Q: What does r2SCAN+rVV10 give for Sn on In's site in free-standing monolayer InSe (remark: a lower bound, as the guest's own compounds aren't counted; not checked against measurements)?
A: The In-rich formation energy for charge state q = 0, with tin supplied from α-Sn is 1.47 eV and the Se-rich formation energy for charge state q = 0, with tin supplied from α-Sn is 0.28 eV.

Q: What does r2SCAN+rVV10 give for N on Se's site beside N on Se's site in the same plane in free-standing monolayer 2H-WSe2 (remark: a lower bound, as the guest's own compounds aren't counted; not checked against measurements)?
A: The defect formation energy in the neutral charge state, W-rich limit, N2 gas as the N reservoir is 0.44 eV and the defect formation energy in the neutral charge state, Se-rich limit, N2 gas as the N reservoir is 2.06 eV.

Task: estimate the r2SCAN+rVV10 result for interstitial W inside the layer in free-standing monolayer WS2 (2H) under 2% biaxial tension (remark: the same atoms are lower as another defect; not checked against measurements).
Answer: ΔH_f(q = 0) vs bcc W 5.07 eV, formation energy of the neutral defect under W-rich conditions 5.07 eV and formation energy of the neutral defect under S-rich conditions 7.58 eV

Q: What does rev-vdW-DF2 give for substitutional Y on the Te site in freestanding 2H-MoTe2 monolayer (remark: not checked against measurements)?
A: The formation energy when neutral (from hcp Y and solid Te) is 1.04 eV.

Q: What does rev-vdW-DF2 give for Ge replacing B next to a vacant N site in a free-standing h-BN monolayer (remark: a lower bound, as the guest's own compounds aren't counted; not checked against measurements)?
A: The ΔE_f, neutral charge state, B-rich, Ge supplied by diamond-cubic Ge is 5.42 eV and the ΔE_f, neutral charge state, N-rich, Ge supplied by diamond-cubic Ge is 5.42 eV.

Task: estimate the rev-vdW-DF2 result for substitutional In on the Ga site in freestanding GaS monolayer (remark: not checked against measurements).
Answer: formation enthalpy of the neutral defect relative to solid In and solid Ga 0.40 eV

Q: What does r2SCAN+rVV10 give for free-standing 1T-HfS2 ML with CH in place of one S atom (remark: depends on the cell's size; a lower bound, as the guest's own compounds aren't counted; not checked against measurements)?
A: The E_f(q=0) under Hf-rich conditions with graphite and H2 gas as the C and H references is 1.33 eV and the E_f(q=0) under S-rich conditions with graphite and H2 gas as the C and H references is 3.94 eV.

Task: estimate the r2SCAN+rVV10 result for substitutional Cr on the Mo site with an adjacent H adatom in freestanding single-layer 2H-MoS2 (remark: a lower bound, as the guest's own compounds aren't counted; not checked against measurements).
Answer: charge-neutral defect formation energy for molybdenum-rich growth, with chromium from the body-centered cubic metal and hydrogen from H2 gas 1.85 eV and charge-neutral defect formation energy for sulfur-rich growth, with chromium from the body-centered cubic metal and hydrogen from H2 gas -0.92 eV